First-principles data

Q: What does transition-state theory on r²SCAN+rVV10 give for butylphosphonic acid adsorbed on bare cubic TaN(100), distorted (1.54 nm² cell, gas at 10 Pa) (remark: not checked against measurements; a structure isn't fully relaxed; the adsorbed molecule has all but reacted; the ideal slab's distortion is peculiar to this cell)?
A: The lg θ<sub>eq</sub> for molecular adsorption at 250 °C, with no reactions considered is 0.0.

Task: estimate the DFT-r2SCAN result for an O atom (bonded to 1 In, 1 Ga and 1 Zn; 2.41 Å from the defect) at an O vacancy holding one H (charge -1; as H on metal; the missing O was bonded to 1 In and 2 Zn; nearest metals In at 1.7 Å, Zn at 1.8 Å, Zn at 1.9 Å, Zn at 2.5 Å and Zn at 3.2 Å) in low-density a-InGaZnO<sub>4</sub> model with ρ = 5.24 g·cm⁻³ (remark: such values missed their lab check; a learned potential made the glass; metals trap two of the electrons, and in HSE06 such forms are almost never as stable as charge +1).
Answer: oxygen-17 quadrupolar coupling C_Q 4.92 MHz and η (EFG) 0.24

Task: estimate the transition-state theory on CCSD(T)//PBE0-D3(BJ) result for the gas-phase reaction Y(NMe2)3 → YH(NMe2)2 + MeN=CH2 (remark: not checked against measurements; the saddle lies below the separated products).
Answer: lg(k∞/s⁻¹) at T = 200 °C -1.8, lg(k∞/s⁻¹) at T = 300 °C 1.8 and lg(k∞/s⁻¹) at T = 400 °C 4.4

Q: What does r²SCAN+rVV10 give for the reaction Si-H* + AlCl3 → Si-AlCl2* + HCl (ligand exchange on a hydrogen-ended surface) on H-covered Si(100)-(2×1) at 1 ML (one H per dimer atom) (1.18 nm² cell) (remark: not checked against measurements)?
A: The E<sub>ads</sub> before reaction (negative = bound) is -0.72 eV, the overall reaction energy, from separated reactants to separated products is 0.99 eV, the reaction energy ΔE, separated reactants → adsorbed products (before desorption) is 0.41 eV and the desorption energy E<sub>des</sub> (gaseous product) is 0.58 eV.

Task: estimate the PBEsol on r²SCAN geometries result for Co dissolved in tantalum disilicide (P6<sub>2</sub>22) (rich limits set by the pure elements or spontaneous vacancies, ignoring other compounds) (remark: the same calculation in r2SCAN missed its lab check; this route is in doubt).
Answer: equilibrium E<sub>a</sub> for Ta-vacancy-assisted diffusion from the ground-state site, Ta-rich 10.10 eV and equilibrium activation energy for diffusion by the Ta vacancy mechanism, relative to its most stable site (Si-rich limit) 6.65 eV

Task: estimate the a collision-limit estimate on ωB97M-V//PBE0-D3(BJ) result for the gas-phase reaction [Sn(NH2)2]2 → 2 Sn(NH2)2 (remark: not checked against measurements).
Answer: log10 of an upper bound on the high-pressure rate constant in s⁻¹ at 200 °C 4.5, log10 of an upper bound on the high-pressure rate constant in s⁻¹ at 300 °C 7.1 and log10 of an upper bound on the high-pressure rate constant in s⁻¹ at 400 °C 9.0

Q: What does TASK on r²SCAN geometries give for Sb-substituted 4H-SiC (P63mc, 2.08% of Si atoms replaced, dopant density 1.0×10²¹ cm⁻³) (periodic array of neutral dopants, site beside 4 C (hexagonal), at the undoped r2SCAN lattice, site symmetry 3m, no spin-orbit coupling) (remark: the same calculation in HSE06 missed its lab check; another form is close in energy, and other methods may prefer it)?
A: The optical effective mass along the c axis (undoped host, rigid bands, same electron concentration) is 0.554 mₑ and the Drude effective mass transverse to the c axis of the dopant-free host with the same number of electrons in rigid bands is 0.371 mₑ.

Task: estimate the r²SCAN+rVV10 result for one Mn atom on free-standing monolayer 1H-MoSe2 with two Se vacancies, one in each face and as close as they can be (where it lands).
Answer: Bader effective charge of Mn, positive for electron loss 0.60 e, Mn magnetic moment (Hirshfeld) 3.97 μB, total magnetic moment 3 μB and closest Mn–Mo distance 2.60 Å

Task: estimate the RPBE//rev-vdW-DF2 result for the reaction Ni(iPr-amd)2(g) + 2/3 Si3H8(g) → NiSi2(s) + 2 CH3CH(CH3)NCCH2(g) + 2 CH3CN(g) + C2H2(g) + 20/3 H2(g) (iPr-amd: N,N'-diisopropylacetamidinate) (remark: this method missed its lab check, putting depositions too far uphill).
Answer: reaction energy (electronic) 5.44 eV, Δ<sub>r</sub>G at 200 °C, p<sub>i</sub> = 1 bar for every gas -2.78 eV, Δ<sub>r</sub>G at 300 °C, p<sub>i</sub> = 1 bar for every gas -4.20 eV and Δ<sub>r</sub>G at 400 °C, p<sub>i</sub> = 1 bar for every gas -5.63 eV

Task: estimate the r²SCAN+rVV10 result for a C atom (in C2H5Al; bonded to 3 H and C) of the adsorbed product of the step O-H* + O-AlEt2* → (O)2AlEt* + C2H6 (earlier: AlEt3 monomer binds at O-H and loses Et as C2H6) on hydroxylated α-Al2O3(0001), with 15.3 bridging OH per nm² (coverage 0.73 per nm²) (remark: the product may have lower forms).
Answer: bond length d(C-H) 1.09 Å, d_C-C 1.54 Å and Δz above the uppermost heavy atom of the adsorbate-free surface 3.5 Å

Q: What does r²SCAN+rVV10 give for one H2 molecule in amorphous SiN:H network in which H makes up 20% of the atoms (Si<sub>44</sub>N<sub>62</sub>H<sub>26</sub> cell) (at one cell's bottleneck, in a ring of 6 Si and 6 N atoms, centred 1.72 Å from the nearest atom of the undisturbed glass, closest contact H to H 1.76 Å) (remark: not checked against measurements; the glass is a bond-switching model)?
A: The activation energy for permeation, from the gas phase to the top of the easiest path through the glass is 1.48 eV, the diffusion barrier (highest point on the lowest-barrier path through the glass, relative to the lowest-energy site) is 1.53 eV and the permeation-barrier zero-point correction ΔE<sub>ZPE</sub> is 0.17 eV.

Task: estimate the DFT-HSE06 result for O interstitial in amorphous Ga-Zn-O (Ga:Zn = 5:1) (at a site where it rests at charge 0 as a peroxide ion, with O bonded to Ga at 2.06 Å, Ga at 2.07 Å, and O bonded to Ga at 1.93 Å, Ga at 2.06 Å) (remark: a learned potential made the glass; not checked against measurements, and a related check on crystals missed; one site in one model).
Answer: transition level ε(0/2-) measured from the VBM 1.71 eV

Q: What does r²SCAN-D4/SMD//B3LYP-D4 with no outer waters give for the aqueous conversion of [Hf(C3H2O4)(OH)2(H2O)3] (distorted pentagonal bipyramidal, singlet, ligand bound by 2 carboxyl O) to [Hf(C3H2O4)(OH)2(H2O)2] (octahedral, singlet, ligand bound by 2 carboxyl O) (balanced by liquid water; ligand, in any protonation state: malonate) (remark: not checked against measurements)?
A: The Gibbs energy change under standard-state conditions at 25 °C is -9.0 kJ mol⁻¹.

Q: What does PBEsol on rescaled r²SCAN geometries give for an unsupported (10-10) film with a thickness of 1.88 nm, made of ruthenium metal (P6<sub>3</sub>/mmc) (16 atomic layers, both faces Ru-terminated and cut 0.78 Å above the next layer, 300 K, current along [1-210]) (remark: not checked against measurements; functionals differ widely on its moments)?
A: The conductance per unit width in the ballistic limit is 31.5 G₀/nm, the Sharvin conductance per unit area is 1.31 ×10¹⁵ S/m², the ballistic conductance per unit area relative to bulk is 0.890, the CRTA conductivity divided by the bulk value at identical τ is 0.678 and the majority-spin fraction of the ballistic conductance is 50 %.

Q: What does HSE06-D3(BJ)//r²SCAN+rVV10 with a CCSD(T) cluster correction give for the etch step (*O)SiF3 + HCl(g) + H2O(g) → *OH + H2O(g) + SiClF3(g) (HCl breaking the last Si-O back bond, with H2O as the proton's relay; once the site has reacted with 1 HF) on α-quartz SiO2(0001) with 9.7 geminal silanols per nm² (1.44 nm² cell) (remark: r2SCAN+rVV10 missed its lab check on barriers; a proton is already shared or passed in the adsorbed state)?
A: The E<sub>act</sub> (adsorbed reactants → TS) is 1.35 eV.

Q: What does r²SCAN+rVV10 give for Ge-doped tetragonal ZrO<sub>2</sub> (P42/nmc) with 6.25% of the cation sites substituted (clamped to the polar phase's (111) plane at 0% biaxial strain, in its own lowest orientation, one quasi-random Zr30Ge2O64 cell) (remark: this method missed its lab check)?
A: The energy difference from the polar Pca2_1 film, E − E<sub>film</sub>(Pca2_1) is -17.0 meV per formula unit.

Q: What does scalar-relativistic LDA give for an isolated As⁰–Nb⁰ atom pair (lowest electronic state found, relative to the separate atoms) (remark: not checked against measurements)?
A: The interatomic potential energy U(r) at r = 0.7 Å is 630.4 eV, the interatomic potential energy U(r) at r = 0.8 Å is 381.7 eV, the interatomic potential energy U(r) at r = 0.9 Å is 241.4 eV, the interatomic potential energy U(r) at r = 1 Å is 155.4 eV, the interatomic potential energy U(r) at r = 1.1 Å is 100.4 eV and the interatomic potential energy U(r) at r = 1.2 Å is 64.62 eV.

Task: estimate the r²SCAN+rVV10 result for SF<sub>6</sub> on hydroxylated m-HfO<sub>2</sub>(-111) (2.3 terminal OH, 2.3 bridging OH, 2.3 H<sub>2</sub>O per nm²) (coverage 0.76 per nm², intact) (remark: not checked against measurements).
Answer: electronic adsorption energy ΔE<sub>ads</sub>, exothermic negative -0.38 eV

Task: estimate the r²SCAN on HSE06 geometries result for P on Ge's site next to a vacancy of Si in zinc-blende SiGe (F-43m) (an ordered alloy, charge 0, spin 1/2, about Cs symmetry, nucleus: Ge with 4 Si at 2.40 to 2.41 Å, 3.99 Å from the atom with the most spin, mean of 2 alike).
Answer: spin density integrated over the atom's Voronoi cell 0.036 electrons

Q: What does ωB97M-V/SMD//B3LYP-D4 give for Si–Cl cleavage of SiCl<sub>2</sub>(OH)-Cl by F⁻ (in water) (3 further explicit waters, etchant at 1 mol/L, associative path) (remark: this method missed its lab check; the change with temperature is unreliable)?
A: The maximum Gibbs energy rise from the reactants or any minimum to a later transition state at 80 °C is 45.2 kJ mol⁻¹ and the log10 of the reaction rate per bond in 1/s from the Eyring equation at 80 °C with 1 M etchant is 6.2.

Task: estimate the transition-state theory on r²SCAN+rVV10 (no better than guessing on published processes) result for the initial uptake of bis(tert-butylimido)bis(dimethylamido)molybdenum with no inhibitor on bare TiN(100) versus amorphous Al2O3 with 7.2 OH per nm² (precursor at 10 Pa) (remark: this method missed its lab check on sticking probabilities; first steps on ideal surfaces, not a film's selectivity; one patch of a glass that a learned potential made; the slab has a lower form; this approach missed its lab check on selectivity; uptake on TiN(100) may be too high).
Answer: orders of magnitude in uptake-rate ratio, TiN(100) over Al<sub>2</sub>O<sub>3</sub>, at 150 °C 0.0, orders of magnitude in uptake-rate ratio, TiN(100) over Al<sub>2</sub>O<sub>3</sub>, at 250 °C 0.0 and orders of magnitude in uptake-rate ratio, TiN(100) over Al<sub>2</sub>O<sub>3</sub>, at 350 °C 0.6

Task: estimate the r²SCAN+rVV10 result for the reaction HfCp2Cl2 → C10H9Cl2Hf* + H* (by C-H scission; HfCp2Cl2 = dichlorobis(cyclopentadienyl)hafnium) at a full inhibitor layer of (dimethylamino)trimethylsilane (bound by SiMe3(NMe2) → SiC5H14N* + ½ H2; 2.0 per nm²) on clean (110) facet of W (1.48 nm² cell) (remark: not checked against measurements; the inhibitors move aside, over an unknown barrier; the top may be a constrained point on the way into the layer).
Answer: apparent activation energy relative to the separated reactants -0.01 eV and inhibitor-induced shift in transition-state energy (inhibited minus uninhibited surface, each at its best site) 2.33 eV

Q: What does HSE06 (relaxed in HSE06) give for O interstitial in amorphous In-Ga-O (In:Ga = 1:1) (mean over sites) (remark: a learned potential made the glass; not checked against measurements, and a related check on crystals missed)?
A: The effective Hubbard correlation energy U of the defect is -0.67 eV.

Q: What does CCSD(T)//ωB97X-D3(BJ) give for the gas-phase dissociation InCl(NMe3) → InCl + NMe3 (remark: not checked against measurements)?
A: The bond dissociation energy at 0 K is 0.62 eV.